At the PBEsol, at 300 K with vibrations level, orthorhombic Al$_2$NiY (space group Cmcm) shows a PBEsol volume at 300 K including vibrational effects of 17.53 A^3/atom.